Calculated properties

formula  case  functional  shortest F-W distance from the solute [Å]  Bader charge of the F solute [e]  Voronoi volume of the F solute [Å³]
F-doped Σ19 (116)[11̄0] symmetric tilt grain boundary in bcc W  energetically preferred site, 0.62 nm² of boundary area per solute atom  r2SCAN meta-GGA  2.20  -0.83  15.0